Formula; Symmetry; System; Functional; Remark; Result
Gd3YO6; R-3; at 300 K; r2SCAN meta-GGA; -; "median phonon mean free path for heat conduction 110 nm; median vg (heat carriers) 2.7 km s⁻¹; median lifetime of heat-carrying phonons 37 ps"
silver rhodium fluoride (AgRhF₄); P2₁/c; conduction electrons; HSE06 + SOC; -; "S at carrier concentration 1e+18 cm⁻³ and T = 300 K -655 μV K⁻¹; S at carrier concentration 1e+19 cm⁻³ and T = 300 K -457 μV K⁻¹; S at carrier concentration 1e+20 cm⁻³ and T = 300 K -261 μV K⁻¹; S at carrier concentration 1e+21 cm⁻³ and T = 300 K -81 μV K⁻¹"
ZrGeSb; P4/nmm; -; r2SCAN meta-GGA; -; "mean linear CTE at 300 K 10.8 ppm/K; mean αL (300–1000 K) 11.3 ppm/K; fully quasi-harmonic thermal expansion coefficient at 300 K 11.4 ppm/K; electronic component αe of the coefficient of thermal expansion 0.1 ppm/K; mode-averaged Grüneisen parameter ⟨γ⟩ at T = 300 K 1.77; (∂P/∂T)_V at 300 K 3.3 MPa/K"
dysprosium nickel antimonide (DyNiSb); F4̄3m; -; r2SCAN meta-GGA; signs depend on the cell's orientation; piezoelectric strain coefficient d14 6.6 pC/N
barium gold tin sulfide (BaAu₂SnS₄); C222₁; -; r2SCAN meta-GGA; -; "refractive index for light polarized along the a axis 2.816; refractive index nb (E ∥ b) 2.412; refractive index nc (E ∥ c) 2.613"
sodium technetium bromide (Na₂TcBr₆); P2₁/c; -; r²SCAN+rVV10; -; "rms displacement of Br along the a axis at 298 K 0.159 Å; square root of the b-axis mean-square displacement of Br at 298 K 0.148 Å; rms thermal displacement of Br atoms parallel to c at 298 K 0.151 Å"
iron gallium fluoride (FeGaF₅); Immm; -; r²SCAN+U; has imaginary modes; "minimum phonon frequency (negative if imaginary) -62 cm⁻¹; maximum phonon frequency 712 cm⁻¹; highest LO phonon frequency at Γ 712 cm⁻¹"
Mg2VSbO6; R3; at 300 K; r2SCAN meta-GGA; -; "median phonon mean free path for heat conduction 55 nm; median vg (heat carriers) 4.1 km s⁻¹; median lifetime of heat-carrying phonons 12 ps"
AgMg2AlTe4; I-42m; holes; r²SCAN + SOC; -; "S at carrier concentration 1e+18 cm⁻³ and T = 300 K 491 μV K⁻¹; S at carrier concentration 1e+19 cm⁻³ and T = 300 K 302 μV K⁻¹; S at carrier concentration 1e+20 cm⁻³ and T = 300 K 152 μV K⁻¹; S at carrier concentration 1e+21 cm⁻³ and T = 300 K 54 μV K⁻¹"
lanthanum copper tungsten oxide (LaCuW₂O₈); P1̄; at 300 K; r2SCAN meta-GGA; -; "wavenumber below which modes carry 50% of the heat in a polycrystal with 100 nm grains 42 cm⁻¹; wavenumber below which modes carry 90% of the heat in a polycrystal with 100 nm grains 197 cm⁻¹"
calcium manganese aluminum selenide (Ca₂MnAlSe₅); Cmc2₁; at 300 K; r2SCAN meta-GGA; "metallic, and in good metals electrons carry most of the heat; the lattice part leaves out scattering by electrons, so may be too high"; "κph 1.1 W m-1 K-1; isotopically pure lattice thermal conductivity 1.1 W m-1 K-1; phonon thermal conductivity for a grain size of 100 nm 0.96 W m-1 K-1; lattice thermal diffusivity αL 0.67 mm²/s; ρc_v 1.63 MJ/(m³ K); mode-heat-capacity-weighted average anharmonic linewidth as a percentage of frequency 3.8"
zinc phosphide (ZnP); P1̄; -; r2SCAN meta-GGA; -; "√⟨u²⟩ per Cartesian component for Zn at 298 K 0.123 Å; √⟨u²⟩ per Cartesian component for P at 298 K 0.101 Å"